{"formula": "HfSiO4", "sg": "I4_1/amd", "case": "Si_Hf–P_Si, charge state -1", "xc": "r²SCAN", "Bader charge of one Hf atom 3.7 Å from the defect center [e]": 2.72, "Bader charge of one O atom 3.8 Å from the defect center [e]": -1.55, "Bader charge of one Si atom 4.0 Å from the defect center [e]": 3.19, "Bader charge of one Hf atom 4.2 Å from the defect center [e]": 2.73, "Bader charge of one Si atom 4.4 Å from the defect center [e]": 3.18}
{"formula": "hydroxylated monoclinic HfO2(001), with 7.6 bridging OH per nm²", "case": "surface Hf atom (bonded to 6 O, and to F of the adsorbate; 1.1 Å below the adsorbate-free surface's top heavy atom) beside reacted ClF3 (split into ClF2 (on Hf and O) and F (on Hf)), coverage 0.95 per nm²", "xc": "r2SCAN on r2SCAN+rVV10 geometries", "remark": "other products may be lower", "ground-state QTAIM charge of Hf [e]": 2.68, "Bader charge on core-ionised Hf, counting the hole's positive charge [e]": 2.83}
{"formula": "one Hf atom on free-standing monolayer 1H-WSe2 with a vacancy of one W and three of its Se neighbours (cut from the upper face)", "case": "where it lands from above", "xc": "r2SCAN+rVV10", "atoms-in-molecules (AIM) charge on Hf [e]": 1.60, "Hirshfeld spin population of Hf, N↑ − N↓ [μB]": 0.24, "spin moment of the whole cell (N↑ − N↓) [μB]": 2, "distance of closest approach between Hf and Se atoms [Å]": 2.58, "distance of closest approach between Hf and W atoms [Å]": 3.12}
{"formula": "β-Si3N4(0001) with 6.0 Si-H and 6.0 NH per nm²", "case": "Hf atom (bonded to H and 4 Cl) of intact adsorbed HfCl4, areal coverage of 0.67 per square nanometer", "xc": "r2SCAN on r2SCAN+rVV10 geometries", "remark": "less sure, as electrons probably drifted into a level that the hole pulls down", "Bader charge on core-ionised Hf, counting the hole's positive charge [e]": 2.29, "change in adsorbate Bader electron population from the ground state to the core-hole state (overestimates electron transfer)": 0.17}
{"formula": "TiN(001)/m-HfO2(010)/TiN(001) stack with 3.7 extra O atoms per nm²", "case": "Hf atom (bonded to 6 O at 1.99 to 2.27 Å; 3.4 Å from the defect's centre; 3.5 Å into the monoclinic HfO2(010) from the electrode's outer plane) at La on Hf's site (2.8 Å into the monoclinic HfO2(010) from the electrode's outer plane) in a stack", "xc": "r²SCAN", "remark": "one small model of the interface", "ground-state QTAIM charge of Hf [e]": 2.65, "change in the atom's electron count on creating its core hole, for bands within about 1 eV of the Fermi level": 0.24}
{"formula": "0.5 ML O(3-fold hollow)/Mo(110)-(2×1)", "case": "Hf atom (in C12H27HfO3; bonded to 3 O, and to 2 O of the surface) of reacted Hf(OtBu)4 (split into C12H27HfO3 (on O) and C4H9O (on Mo)), areal coverage of 0.55 per square nanometer", "xc": "r2SCAN on r2SCAN+rVV10 geometries", "remark": "other products may be lower", "ground-state QTAIM charge of Hf [e]": 2.55, "Bader charge on core-ionised Hf, counting the hole's positive charge [e]": 2.59, "change in adsorbate Bader electron population from the ground state to the core-hole state (overestimates electron transfer)": 0.62}
{"formula": "clean InAs(110)", "case": "Hf atom (in Cl3Hf; bonded to 3 Cl, and to As of the surface) of the adsorbed product of the step HfCl4 → HfCl3* + Cl*, areal coverage of 0.64 per square nanometer", "xc": "r2SCAN on r2SCAN+rVV10 geometries", "remark": "the product may have lower forms; less sure, as electrons probably drifted into a level that the hole pulls down", "Bader charge on core-ionised Hf, counting the hole's positive charge [e]": 1.94, "change in adsorbate Bader electron population from the ground state to the core-hole state (overestimates electron transfer)": 0.73}
{"formula": "Ni2Al3", "sg": "P-3m1", "case": "vacancy-assisted Hf migration, on the Al sublattice, in a pair with one Al vacancy", "xc": "r²SCAN", "remark": "in the lowest pair an atom of Ni has filled the Al vacancy and left its own site empty", "Q_Bader(Hf), lowest-energy state [e]": 1.49, "magnetic moment of the hafnium atom in the minimum-energy configuration [μB]": 0, "ΔV_rel (ground state) [Å³]": -2.5, "closest Hf-Ni contact in the lowest-energy structure [Å]": 2.46, "closest Hf-Al contact in the lowest-energy structure [Å]": 2.93}